CaBi2PdO6 in R3 / r2SCAN meta-GGA / powder d: 24.8 pm/V / largest d with pump and harmonic polarised alike: 36.7 pm/V / Miller ratio: 0.130 pm/V